DFT results

compound & space group & method & remark & elastic modulus c$_{11}$ [GPa] & elastic modulus c$_{12}$ [GPa] & elastic modulus c$_{13}$ [GPa] & elastic modulus c$_{33}$ [GPa] & elastic modulus c$_{44}$ [GPa] & elastic modulus c$_{66}$ [GPa] \\
\hline
Ir$_3$PdGa$_4$ & P4/mmm & DFT (r2SCAN) & elastically unstable & 302 & 175 & 183 & 301 & 62.6 & -23.9 \\
Rb3MgH5 & I4/mcm & DFT (r2SCAN) & - & 24.5 & 6.1 & 9.6 & 28.2 & 12.3 & 9.9 \\